Calculated properties

1. Ni1 Si3 (P-3m1): r²SCAN calculated density 3.99 g/cm^3, energy above the convex hull of competing phases 7 meV/atom, cohesive energy per atom 4.92 eV atom⁻¹, DOS at the Fermi level 0.20 per eV per atom